DFT results

a free-standing (-111) film of 6 cation layers cut from monoclinic (P21/c) HfO2, bare, doped with 2 Sm for Hf and 1 O vacancy per 44 Å² cell, dopants in the outermost cation layer / r²SCAN+rVV10 (remark: this method missed its lab check) / segregation energy from the film's middle (negative if favorable) -1.403 eV per Sm